We ran r2SCAN on an O atom (bonded to 1 In and 2 Ga at 1.92 to 2.17 Å) in amorphous InGaZnO4 (cooled at 270 K/ps) (defect-free, quenched sample 8) (remark: such values missed their lab check; a learned potential made the glass) and found that its ¹⁷O C_Q is 3.01 MHz and its electric-field-gradient (EFG) asymmetry η is 0.62.